- Ru(Me-amd)2(CO)2 adsorbed on Ru(0001) precovered with 1.3 Me-amd per nm², 1.59 nm² cell, Me-amd: N,N'-dimethylacetamidinate: rev-vdW-DF2 (remark: this method missed its lab check on clean surfaces; the search may have missed a lower arrangement of the layer) energy of adsorption (negative = exothermic) -4.25 eV, ΔΔE_ads vs. clean surface (positive = weaker binding) 0.47 eV
- Ti_Ni at the (110) twin boundary of MnP-type NiSi, one solute atom per 0.68 nm²: PBEsol (remark: not checked against measurements; the fracture surfaces are metastable) change in ideal work of separation per segregant atom, Rice-Wang thermodynamic model, segregant remaining at its as-fractured site (negative if embrittling) -0.27 eV
- amorphous In-Ga-Zn oxide (In:Ga:Zn = 1:4:1), Ga atom (neighbours O at 1.77, 1.83, 1.85 and 2.10 Å; nearest metal Ga at 2.79 Å; 2.94 Å from the defect) at an O vacancy (charge +2; the missing O was bonded to 3 Ga; nearest metals Ga at 2.3 Å, Ga at 2.3 Å, Ga at 2.9 Å, Zn at 3.0 Å and Ga at 3.0 Å): r²SCAN (remark: such values missed their lab check; a learned potential made the glass; includes a lasting rearrangement of the glass) NQCC C_Q for Ga-71 35.2 MHz, η (EFG) 0.75
- Zn at the coincidence boundary between W (001) and TiN (001), one solute atom per 0.80 nm², matched at 8:9 surface cells, rotated by 45°, TiN strained by -0.2% and -0.2%: PBEsol (remark: the same calculation in r2SCAN missed its lab check; an idealized interface, with no sites tried inside the TiN) Rice-Wang change in cleavage work per impurity atom (negative when embrittling), impurity left on the W side of the cleaved interface -0.85 eV
- extra Si atom at an interstitial site near the SiO2/Si3N4 interface, 2.3 Å into the amorphous Si3N4 from interface 1, bonded to 2 N at charge +2, bonded to 1 N + 3 Si at charge -2, Fermi level at the VBM of amorphous Si3N4, against Si: HSE06 (remark: one site in one model; includes a wider rearrangement of the stack; the defect moves or rebonds away from this site; not converged with the cell's size; not checked against measurements) E_form(q = -2) 8.63 eV
- a-InGaZnO (In:Ga:Zn = 1:3:2), Zn atom (bonded to 4 O; 3.23 Å from the defect) at an O vacancy (charge 0; the missing O was bonded to 2 In and 2 Zn; nearest metals Zn at 1.4 Å, In at 1.8 Å, Zn at 2.3 Å, In at 3.1 Å and Zn at 3.2 Å): LAK on r2SCAN geometries (remark: such values missed their lab check; a learned potential made the glass) nuclear quadrupole coupling constant C_Q of ⁶⁷Zn 16.3 MHz
- α-cristobalite SiO2(101) surface with 4.9 single silanols/nm², etch step (*O)3Si(CH3) + HCl(g) → (*O)3SiCl + CH4(g) (HCl replacing CH3), 1.63 nm² cell: r2SCAN+rVV10 (remark: this method missed its lab check on barriers) activation energy from the adsorbed state 2.02 eV
- dissociation of adsorbed SiH3N(CH3)2 into adsorbed N(CH3)2 and SiH3 on the Si-terminated CoSi2(111) surface precovered with 16.1 silicon atoms per nm², 1.12 nm² cell: rev-vdW-DF2 (remark: this method missed its lab check on clean surfaces' barriers; the clean surface's value is doubtful) TS energy shift, covered minus clean surface, gas-referenced -0.08 eV
- bixbyite-structure Y2O3(111) after fluorination, 9.3 F·nm⁻², etch step *YF2 + *O + HF(g) + HF(g) → *YF2-F + *O-H + HF(g) (HF splitting its H-F bond over YF2 and O, with a second HF as the proton's relay), at a site with one Y that starts bonded to O at 2.20, O at 2.22, O at 2.28, O at 2.33, F at 2.29 and F at 2.38 Å, 1.94 nm² cell: rev-vdW-DF2//r2SCAN+rVV10 (remark: not checked against measurements; the surface has many forms, and lower ones may exist) coadsorption energy E_coads of both reactant molecules (negative = bound) -1.13 eV, net energy change from isolated reactants to isolated products -1.43 eV, adsorbed product complex energy with respect to the isolated reactants -2.18 eV, desorption energy of the gas-phase product 0.75 eV
- NbN (P-6m2, No. 187), Pd diffusion by exchange with a vacancy, on Nb's site, paired with a vacancy of Nb: RPBE on r2SCAN geometries (remark: not checked against measurements) E_b(solute–vacancy), with E_b > 0 for attraction 0.17 eV
- W (Pm-3n, No. 223), interstitial Cl, most stable site, Cl next to 5 W, Cl taken from HCl with release of H2: RPBE on rescaled r2SCAN geometries (remark: not checked against measurements) solution energy E_sol excluding zero-point energy 7.33 eV, solution energy including r2SCAN zero-point energy 7.37 eV
- amorphous In-Ga-Zn oxide (In:Ga:Zn = 2:1:3), In atom (bonded to 5 O; to 6 O without the defect; 2.54 Å from the defect) at an O vacancy (charge 0; the missing O was bonded to 3 In and 1 Zn; nearest metals In at 1.9 Å, Zn at 2.3 Å, In at 2.4 Å, In at 2.5 Å and Zn at 2.8 Å): LAK on r2SCAN geometries (remark: such values missed their lab check, which had only other elements; a learned potential made the glass; it may ionize in a larger cell) quadrupole coupling constant C_Q of ¹¹⁵In 236 MHz